Calculations on the sublimation La2(OtBu)2(C5H5)4(s) → La2(OtBu)2(C5H5)4(g) (molecular crystal, space group P21/c, 2 formula units per primitive cell, hypothetical packing copied from the Er analogue) with rev-vdW-DF2 (remark: this method missed its lab check on differences between like compounds) yield a ΔE_ZPE (gas minus crystal) of -3.4 kJ/mol.
With rev-vdW-DF2, we obtain for solid Cr(C4H7)(C5H5)(CO)2 (C4H7 has SMILES C=C([CH2-])C) (molecular crystal, space group P21/c, 4 formula units per primitive cell) (remark: this method missed its lab check on differences between like compounds) a ΔE_ZPE (gas minus crystal) of -4.3 kJ/mol.